First-principles data

compound  symmetry  theory  result
seligmannite PbCuAsS3  -  r2SCAN meta-GGA  elastic stiffness constant C44 25.6 GPa; elastic stiffness constant C55 21.1 GPa; elastic stiffness constant C66 17.2 GPa
sodium americium oxide Na5AmO6  C2/m  r2SCAN meta-GGA  elastic stiffness constant C46 -2.6 GPa
gold antimonide AuSb5  C2/m  r2SCAN+rVV10  elastic stiffness constant C11 101 GPa; elastic stiffness constant C12 70.1 GPa; elastic stiffness constant C13 22.2 GPa; elastic stiffness constant C22 103 GPa; elastic stiffness constant C23 24.1 GPa; elastic stiffness constant C33 163 GPa
holmium copper silicide Ho3Cu4Si4  Immm  r2SCAN meta-GGA  elastic stiffness constant C44 77.8 GPa; elastic stiffness constant C55 84.5 GPa; elastic stiffness constant C66 104 GPa
MgFeP2O7  P-1  r2SCAN+U  elastic stiffness constant C11 147 GPa; elastic stiffness constant C12 89.1 GPa; elastic stiffness constant C13 74.4 GPa; elastic stiffness constant C22 271 GPa; elastic stiffness constant C23 67.9 GPa; elastic stiffness constant C33 197 GPa
intermetallic SrIrCuAl5  Imm2  r2SCAN meta-GGA  elastic stiffness constant C44 50.0 GPa; elastic stiffness constant C55 55.3 GPa; elastic stiffness constant C66 72.4 GPa
intermetallic Ca3Pd2  R-3  r2SCAN meta-GGA  elastic stiffness constant C15 -1.6 GPa
ScZr2Ni4Ge2Si2  Immm  r2SCAN meta-GGA  elastic stiffness constant C44 100 GPa; elastic stiffness constant C55 96.8 GPa; elastic stiffness constant C66 117 GPa